Simulation summary

monoclinic NbW4Mo [C2/m, no. 12]
functional: r2SCAN meta-GGA
Drude plasma frequency: 6.83 eV
rms band velocity at the Fermi level: 8.75 ×10⁵ m/s
resistivity–mean free path product (ρλ): 9.61 ×10⁻¹⁶ Ω m²
lowest plasma frequency ωp: 6.64 eV
largest principal plasma frequency: 6.93 eV
ρλ along the most favorable axis: 9.34 ×10⁻¹⁶ Ω m²

trigonal Fe7Co2 [P-3m1, no. 164]
functional: r2SCAN meta-GGA
Drude plasma frequency: 5.83 eV
rms band velocity at the Fermi level: 6.79 ×10⁵ m/s
resistivity–mean free path product (ρλ): 11.5 ×10⁻¹⁶ Ω m²
lowest plasma frequency ωp: 5.80 eV
largest principal plasma frequency: 5.84 eV
ρλ along the most favorable axis: 11.1 ×10⁻¹⁶ Ω m²